DFT results

When Co3IrAl2Ga2 (Pmmm, no. 47) is calculated with optB86b-vdW, the magnetic moment is 0.0 μB per atom.

When Sc5ZrRh4 (P4/mmm, no. 123) is calculated with GGA-PBEsol, the elastic constant C33 is 165.0 GPa, the elastic constant C44 is 57.36 GPa, the VRH Poisson's ratio is 0.320, the longitudinal wave speed c_L in a polycrystal is 5.226 km s⁻¹, the v_t (polycrystal) is 2.687 km s⁻¹ and the θ_D from elastic constants is 345.6 K.

When tin on the silicon site (site 4 of 4) in 8H-silicon carbide (12.5% Sn) is calculated with HSE, the calculated largest E_g near the Fermi energy is 1.285 eV and the calculated highest occupied to lowest unoccupied eigenvalue gap is 1.285 eV. As measured, undoped SiC (8H, P63mc) has a band gap of 2.86 eV (indirect, exciton gap).

When GaAl4N2As3 (R3m, no. 160) is calculated with vdW-DF3-opt2, the DOS within ~0.2 eV of E_F is 0.072 states/eV per atom.

When Cu8Al(1 0 0) surface (I4/mmm, no. 139) (7.6 Å film) is calculated with TM (remark: doubtful: it includes the strain energy of another functional's geometry), the surface energy σ is 2.2 J/m².

When tellurium on the tungsten site in WAlO4 (Cmmm, no. 65) (1 in 4) is calculated with PET-OMAD-S (machine-learned potential), the substitutional energy is 4.7 eV.

We ran SevenNet-0 (machine-learned potential) on Ba2AuSb (Fm-3m) and found that its mean atomic volume is 36 Å³/atom.

When Fe5Pt4Pd(1 1 0) surface (P2/m, no. 10) (9.2 Å film) is calculated with HSE12s, the DOS within ~0.2 eV of E_F is 0.286 states/eV per atom, the spin polarization P close to the Fermi level is -32.69 % and the highest spin moment of any atom is 3.628 Bohr magnetons.

When silicon on the gallium site in ScGaAl2N4 (Cmmm, no. 65) (1 in 4) is calculated with PET-OMat-S (machine-learned potential), the substitutional energy is -0.9 eV.

We ran DFT-LDA on the (10-10) surface of LiC6 (P6/mmm) (7.5 Å film) (remark: doubtful: it includes the strain energy of another functional's geometry) and found that its surface energy σ is 4.2 J/m².

We ran r²SCAN on IrNi3Si4 (R3, no. 146) and found that its DOS within ~0.4 eV of E_F is 0.266 states/eV per atom.

When a neutral vacant nitrogen site (next to 3 Hf and 3 Ti) in Hf2Ti2N3 (P-1, no. 2) (35-atom cell) is calculated with HSE, the DOS within ~0.4 eV of E_F is 0.320 states/eV per atom.

We ran r²SCAN on BaZrIr (P4/nmm, no. 129) and found that its mean atomic volume is 28 Å³/atom.

When LaZrTe3(1 1 0) surface (C2/m, no. 12) (7.8 Å film) is calculated with N12, the DOS within ~0.2 eV of E_F is 0.596 states/eV per atom.

When Si substituting for Pd (site 2 of 2) in TiAl3-type Pd3In (I4/mmm) (1 in 24) is calculated with BEEF-vdW (remark: doubtful: it includes the strain energy of another functional's geometry), the substitutional energy is 0.5 eV.

We ran rVV10 on antimony on the vanadium site in VPt2S6 (P-3m1, no. 164) (1 in 4) and found that its DOS within ~0.4 eV of E_F is 0.354 states/eV per atom, its spin polarization P close to the Fermi level is 56.02 %, its net μ_spin per cell is 2.249 Bohr magnetons and its highest spin moment of any atom is 0.904 Bohr magnetons.